First-principles data

At the r2SCAN+U level, BCoO₆W (No. 126) shows a calculated density of 5.17 g cm⁻³ and an E_compound − E_competing phases of 208 meV atom⁻¹.
According to DFT (r2SCAN), Fe₂GeNb₄ (No. 65) has a volume per atom of 15.5 A^3/atom.
At the DFT (r2SCAN) level, Ag₂BaMnO₆ (No. 1) (remark: the magnetic order is undecided) shows a maximum local magnetic moment of 1.10 Bohr magnetons, a magnetization of 0.08 T, an unsigned degree of spin polarisation at EF of 99 % and an E(lowest non-FM order) − E(FM) of 0.0 meV per magnetic atom.
According to hybrid DFT (HSE06), S₃Sc₂ (No. 70) has a calculated electronic band gap of 1.92 eV. In experiments on it, the band gap is 2.8 eV.
According to DFT (r2SCAN), Mn₂₃W₆ (No. 225) (no spin) has a volume per atom of 11.7 A^3/atom.
At the r2SCAN+U+rVV10 level, Ga₂O₄SnV (No. 13) (remark: the magnetic order is undecided) shows a magnetic moment of 0.00 μB per atom.
According to DFT (r2SCAN), Th8PaNi18Ir27 (P6/mmm) has an E_form of -0.56 eV/atom.
According to DFT (r2SCAN), Mo4CrFe3Pt8 (P4/mmm) has a calculated density of 15.37 g cm⁻³, an E_compound − E_competing phases of 29 meV atom⁻¹, a cohesive energy per atom of 5.67 eV/atom and a DOS at the Fermi level of 0.56 per eV per atom.